crystal	space group	method	result
monoclinic BaZn<sub>2</sub>F<sub>7</sub>	P2<sub>1</sub>/c, no. 14	r²SCAN	mean Bader basin volume V<sub>Bader</sub> of Ba 23.1 Å3; mean Bader basin volume V<sub>Bader</sub> of Zn 7.8 Å3; mean Bader basin volume V<sub>Bader</sub> of F 13.2 Å3
orthorhombic Sn<sub>2</sub>SeS	Pmn2<sub>1</sub>, no. 31	r²SCAN+rVV10	mean Bader basin volume V<sub>Bader</sub> of Sn 23.5 Å3; mean Bader basin volume V<sub>Bader</sub> of Se 29.4 Å3; mean Bader basin volume V<sub>Bader</sub> of S 27.3 Å3
monoclinic MgHfPd<sub>3</sub>	Cm, no. 8	r²SCAN	mean Bader basin volume V<sub>Bader</sub> of Mg 5.5 Å3; mean Bader basin volume V<sub>Bader</sub> of Hf 13.9 Å3; mean Bader basin volume V<sub>Bader</sub> of Pd 20.9 Å3
tetragonal Y<sub>5</sub>Ga<sub>2</sub>Te	I4/mcm, no. 140	r²SCAN	mean Bader basin volume V<sub>Bader</sub> of Y 20.5 Å3; mean Bader basin volume V<sub>Bader</sub> of Ga 33.0 Å3; mean Bader basin volume V<sub>Bader</sub> of Te 41.9 Å3
orthorhombic Tb<sub>3</sub>NiGe<sub>2</sub>	Pnma, no. 62	r²SCAN	mean Bader basin volume V<sub>Bader</sub> of Tb 19.3 Å3; mean Bader basin volume V<sub>Bader</sub> of Ni 18.2 Å3; mean Bader basin volume V<sub>Bader</sub> of Ge 29.2 Å3
monoclinic NaCrSi<sub>2</sub>O<sub>6</sub>	C2/c, no. 15	r²SCAN+U	mean Bader basin volume V<sub>Bader</sub> of Na 7.7 Å3; mean Bader basin volume V<sub>Bader</sub> of Cr 7.7 Å3; mean Bader basin volume V<sub>Bader</sub> of Si 2.7 Å3; mean Bader basin volume V<sub>Bader</sub> of O 14.0 Å3
Ca2HfZrP4	P2/m	r²SCAN	mean Bader basin volume V<sub>Bader</sub> of Ca 13.2 Å3; mean Bader basin volume V<sub>Bader</sub> of Hf 13.5 Å3; mean Bader basin volume V<sub>Bader</sub> of Zr 13.6 Å3; mean Bader basin volume V<sub>Bader</sub> of P 28.9 Å3
SrPoO3	P21/c	r²SCAN	mean Bader basin volume V<sub>Bader</sub> of Sr 17.2 Å3; mean Bader basin volume V<sub>Bader</sub> of Po 19.7 Å3; mean Bader basin volume V<sub>Bader</sub> of O 16.7 Å3
orthorhombic Y<sub>2</sub>CuGe<sub>3</sub>	Fmmm, no. 69	r²SCAN	mean Bader basin volume V<sub>Bader</sub> of Y 16.3 Å3; mean Bader basin volume V<sub>Bader</sub> of Cu 17.3 Å3; mean Bader basin volume V<sub>Bader</sub> of Ge 23.1 Å3
Ba2CaWN4	Pbca	r²SCAN	mean Bader basin volume V<sub>Bader</sub> of Ba 26.1 Å3; mean Bader basin volume V<sub>Bader</sub> of Ca 13.3 Å3; mean Bader basin volume V<sub>Bader</sub> of W 12.4 Å3; mean Bader basin volume V<sub>Bader</sub> of N 19.3 Å3
CsNaThTe3	P21/m	r²SCAN+rVV10	mean Bader basin volume V<sub>Bader</sub> of Cs 41.9 Å3; mean Bader basin volume V<sub>Bader</sub> of Na 10.2 Å3; mean Bader basin volume V<sub>Bader</sub> of Th 24.6 Å3; mean Bader basin volume V<sub>Bader</sub> of Te 54.2 Å3
trigonal SrPtV<sub>2</sub>O<sub>8</sub>	P-3m1, no. 164	r²SCAN	mean Bader basin volume V<sub>Bader</sub> of Sr 17.5 Å3; mean Bader basin volume V<sub>Bader</sub> of Pt 12.4 Å3; mean Bader basin volume V<sub>Bader</sub> of V 7.8 Å3; mean Bader basin volume V<sub>Bader</sub> of O 16.0 Å3
tetragonal Mg<sub>3</sub>SnTe<sub>4</sub>	I-42m, no. 121	r²SCAN+rVV10	mean Bader basin volume V<sub>Bader</sub> of Mg 7.7 Å3; mean Bader basin volume V<sub>Bader</sub> of Sn 33.5 Å3; mean Bader basin volume V<sub>Bader</sub> of Te 58.0 Å3
orthorhombic BaCaCd<sub>2</sub>F<sub>8</sub>	Pmmm, no. 47	r²SCAN	mean Bader basin volume V<sub>Bader</sub> of Ba 22.3 Å3; mean Bader basin volume V<sub>Bader</sub> of Ca 11.6 Å3; mean Bader basin volume V<sub>Bader</sub> of Cd 14.4 Å3; mean Bader basin volume V<sub>Bader</sub> of F 14.1 Å3
orthorhombic Hf<sub>2</sub>Zn<sub>3</sub>	Cmcm, no. 63	r²SCAN	mean Bader basin volume V<sub>Bader</sub> of Hf 16.6 Å3; mean Bader basin volume V<sub>Bader</sub> of Zn 17.6 Å3
monoclinic Ca<sub>2</sub>ZrTiAs<sub>4</sub>	P2/m, no. 10	r²SCAN	mean Bader basin volume V<sub>Bader</sub> of Ca 13.6 Å3; mean Bader basin volume V<sub>Bader</sub> of Zr 14.3 Å3; mean Bader basin volume V<sub>Bader</sub> of Ti 10.9 Å3; mean Bader basin volume V<sub>Bader</sub> of As 31.3 Å3
orthorhombic Ba<sub>2</sub>Ga<sub>2</sub>O<sub>5</sub>	Imma, no. 74	r²SCAN	mean Bader basin volume V<sub>Bader</sub> of Ba 22.2 Å3; mean Bader basin volume V<sub>Bader</sub> of Ga 8.7 Å3; mean Bader basin volume V<sub>Bader</sub> of O 13.6 Å3
orthorhombic LaAuZn<sub>2</sub>Al	Imm2, no. 44	r²SCAN	mean Bader basin volume V<sub>Bader</sub> of La 22.6 Å3; mean Bader basin volume V<sub>Bader</sub> of Au 29.4 Å3; mean Bader basin volume V<sub>Bader</sub> of Zn 18.4 Å3; mean Bader basin volume V<sub>Bader</sub> of Al 12.4 Å3
tetragonal Au<sub>5</sub>InSb	P4/mmm, no. 123	r²SCAN	mean Bader basin volume V<sub>Bader</sub> of Au 20.9 Å3; mean Bader basin volume V<sub>Bader</sub> of In 15.3 Å3; mean Bader basin volume V<sub>Bader</sub> of Sb 22.4 Å3
La2Cu2Ag3	C2/m	r²SCAN	mean Bader basin volume V<sub>Bader</sub> of La 23.0 Å3; mean Bader basin volume V<sub>Bader</sub> of Cu 18.0 Å3; mean Bader basin volume V<sub>Bader</sub> of Ag 22.4 Å3
Sr5Pb3	I4/mcm	r²SCAN	mean Bader basin volume V<sub>Bader</sub> of Sr 25.1 Å3; mean Bader basin volume V<sub>Bader</sub> of Pb 62.4 Å3
rhombohedral Na<sub>3</sub>Ga(SO<sub>4</sub>)<sub>3</sub>	R-3, no. 148	r²SCAN	mean Bader basin volume V<sub>Bader</sub> of Na 9.0 Å3; mean Bader basin volume V<sub>Bader</sub> of Ga 6.7 Å3; mean Bader basin volume V<sub>Bader</sub> of S 3.5 Å3; mean Bader basin volume V<sub>Bader</sub> of O 15.6 Å3
tetragonal CaYAuIn	P4mm, no. 99	r²SCAN	mean Bader basin volume V<sub>Bader</sub> of Ca 14.9 Å3; mean Bader basin volume V<sub>Bader</sub> of Y 16.7 Å3; mean Bader basin volume V<sub>Bader</sub> of Au 33.1 Å3; mean Bader basin volume V<sub>Bader</sub> of In 37.1 Å3
Sr3InN3	P63/m	r²SCAN	mean Bader basin volume V<sub>Bader</sub> of Sr 19.5 Å3; mean Bader basin volume V<sub>Bader</sub> of In 21.1 Å3; mean Bader basin volume V<sub>Bader</sub> of N 21.1 Å3
orthorhombic Y<sub>4</sub>Ni<sub>3</sub>Ga	Pmm2, no. 25	r²SCAN	mean Bader basin volume V<sub>Bader</sub> of Y 17.2 Å3; mean Bader basin volume V<sub>Bader</sub> of Ni 24.0 Å3; mean Bader basin volume V<sub>Bader</sub> of Ga 26.6 Å3
tetragonal Co<sub>5</sub>Pt<sub>4</sub>	I4/mmm, no. 139	r²SCAN	mean Bader basin volume V<sub>Bader</sub> of Co 10.3 Å3; mean Bader basin volume V<sub>Bader</sub> of Pt 16.6 Å3
orthorhombic Tl<sub>2</sub>TiCl<sub>5</sub>	Pmmm, no. 47	r²SCAN+U+rVV10	mean Bader basin volume V<sub>Bader</sub> of Tl 32.0 Å3; mean Bader basin volume V<sub>Bader</sub> of Ti 9.2 Å3; mean Bader basin volume V<sub>Bader</sub> of Cl 29.1 Å3
rhombohedral LiZn<sub>4</sub>As<sub>3</sub>	R-3m, no. 166	r²SCAN	mean Bader basin volume V<sub>Bader</sub> of Li 4.1 Å3; mean Bader basin volume V<sub>Bader</sub> of Zn 15.3 Å3; mean Bader basin volume V<sub>Bader</sub> of As 29.0 Å3
tetragonal Sc<sub>8</sub>Ta	I4/mmm, no. 139	r²SCAN	mean Bader basin volume V<sub>Bader</sub> of Sc 20.4 Å3; mean Bader basin volume V<sub>Bader</sub> of Ta 51.7 Å3
trigonal TiTeS	P3m1, no. 156	r²SCAN+rVV10	mean Bader basin volume V<sub>Bader</sub> of Ti 9.8 Å3; mean Bader basin volume V<sub>Bader</sub> of Te 33.6 Å3; mean Bader basin volume V<sub>Bader</sub> of S 26.8 Å3
monoclinic Y<sub>3</sub>Cu<sub>4</sub>Ga<sub>2</sub>	C2/m, no. 12	r²SCAN	mean Bader basin volume V<sub>Bader</sub> of Y 15.8 Å3; mean Bader basin volume V<sub>Bader</sub> of Cu 19.6 Å3; mean Bader basin volume V<sub>Bader</sub> of Ga 21.5 Å3
La2AgPtO6	C2/m	r²SCAN	mean Bader basin volume V<sub>Bader</sub> of Ag 15.3 Å3; mean Bader basin volume V<sub>Bader</sub> of La 18.7 Å3; mean Bader basin volume V<sub>Bader</sub> of Pt 12.4 Å3; mean Bader basin volume V<sub>Bader</sub> of O 12.2 Å3